adsorbed SiH2Cl2 on Si-terminated NbSi2(10-12) carrying 16.9 pre-adsorbed Nb per nm², slab cell with a surface area of 1.53 nm² by rev-vdW-DF2 (remark: the surface itself rearranges; an adsorbed state may be short-lived; it may split as it lands; the layer has a lower arrangement that the search missed; the layer is metastable) → shortest Cl–Nb bond length between adsorbate and surface 2.58 Å, shortest Si–Nb bond length between adsorbate and surface 2.50 Å, shortest H–Nb bond length between adsorbate and surface 1.97 Å, d_max(Cl-Si) within the adsorbate 2.32 Å, d_max(Si-H) within the adsorbate 1.64 Å